First-principles data

Task: estimate the r2SCAN+rVV10 result for SiMe2Cl2 adsorbed on bare NiAl(110) (molecular adsorption, coverage 1.08 nm⁻²) (remark: at best metastable, as a reacted form is lower in r2SCAN+rVV10).
Answer: closest nonbonded contact between adsorbate Cl and surface Al 3.26 Å and largest-magnitude change in Si-Cl bond length on adsorption (signed) 0.024 Å

Task: estimate the r2SCAN result for an O atom (bonded to 1 In and 2 Ga; 3.36 Å from the defect) at an O vacancy (charge 0; the missing O was bonded to 1 In and 2 Ga; nearest metals Ga at 1.6 Å, Ga at 1.7 Å, In at 2.0 Å, Ga at 3.0 Å and Ga at 3.3 Å) in non-crystalline In–Ga–Zn oxide with [In]:[Ga]:[Zn] = 1:4:1 (remark: not checked against measurements; a learned potential made the glass; with the core hole its sign may differ).
Answer: O 1s XPS binding energy shift (initial-state approximation) referenced to the mean of all O sites in the defect-free film -0.23 eV and initial-state oxygen 1s core-electron binding energy minus that of the same atom without the defect 0.01 eV